When monoclinic GaRh2As in #4 is calculated with r²SCAN+rVV10, the formation energy is -0.54 eV atom⁻¹.